Computed values

Compound & Space group & System & Method & Remark & ¹⁷O A-tensor eigenvalue of smallest magnitude [MHz] & Intermediate-magnitude principal value of the ¹⁷O hyperfine tensor [MHz] & ¹⁷O A-tensor eigenvalue of largest magnitude [MHz] & Core-polarisation term of the isotropic ¹⁷O HFCC [MHz] \\
\hline
MgO & Fm-3m & Rh on Mg's site, charge -1, spin 1, about Oh symmetry, nucleus: O with 5 Mg at 1.97 to 2.09 Å and 1 Rh at 2.28 Å, 2.28 Å from the atom with the most spin, mean of 6 alike & HSE06 & - & -24.5 & -24.5 & -40.4 & 3.41 \\
HfO$_{2}$ (hafnium(IV) oxide) & Pca2$_{1}$, no. 29 & F–Mg defect pair (F$_{\mathrm{O}}$–Mg$_{\mathrm{Hf}}$), charge 0, spin 1/2, on the O site with 3 Hf at a mean 2.10 Å, about C1 symmetry, nucleus: O with 2 Hf at 2.00 to 2.09 Å and 1 Mg at 2.16 Å, 2.62 Å from the atom with the most spin & HSE06 & this charge is never the stable one; the electron may be partly the host's own & -0.97 & -1.22 & -26.3 & 6.87 \\
cubic yttrium sesquioxide & - & Cu-on-Y substitution (Cu$_{\mathrm{Y}}$), charge +1, spin 1/2, on the Y site with 6 O at a mean 2.28 Å, about C1 symmetry, nucleus: O with 1 Cu at 1.91 Å and 3 Y at 2.35 to 2.74 Å, 3.05 Å from the atom with the most spin & HSE06 & - & 0.03 & 0.98 & -14.3 & 4.51 \\
monoclinic ZrO2 & P21/c & Rh on Zr's site, charge +2, spin 3/2, about C1 symmetry, nucleus: O with 3 Zr at 2.06 to 2.14 Å, 5.25 Å from the atom with the most spin & HSE06 & a lower, rearranged state exists & 0.40 & 0.73 & -9.17 & 2.79 \\
α-aluminum(III) oxide & R$\bar{3}$c, no. 167 & Zn–vacancy defect pair (Zn$_{\mathrm{Al}}$–V$_{\mathrm{O}}$), charge 0, spin 1/2, about C1 symmetry, nucleus: O with 3 Al at 1.80 to 1.94 Å and 1 Zn at 2.17 Å, 2.17 Å from the atom with the most spin & HSE06 & - & -18.4 & -18.4 & -33.8 & 3.76 \\
rutile germanium(IV) oxide & - & Ga-on-Ge substitution (Ga$_{\mathrm{Ge}}$), charge 0, spin 1/2, about Cs symmetry, nucleus: O with 3 Ge at 1.89 to 1.90 Å, 2.64 Å from the atom with the most spin, mean of 2 alike & HSE06 & - & 1.68 & 2.02 & -15.8 & 4.58 \\
wurtzite zinc monoxide & - & N–Na defect pair (N$_{\mathrm{O}}$–Na$_{\mathrm{Zn}}$), charge -1, spin 1/2, about C3v symmetry, nucleus: O with 3 Zn at 1.91 to 1.92 Å and 1 Na at 2.17 Å, 3.6 Å from the atom with the most spin, mean of 3 alike & HSE06 & - & 0.11 & 0.14 & -2.34 & 0.51 \\
α-quartz silicon(IV) oxide & - & Sn–Cu defect pair (Sn$_{\mathrm{Si}}$–Cu$_{\mathrm{i}}$), charge +2, spin 1/2, about C1 symmetry, nucleus: O with 2 Si at 1.62 to 1.65 Å, 2.58 Å from the atom with the most spin & HSE06 & - & -6.17 & -6.28 & -13.2 & 1.42 \\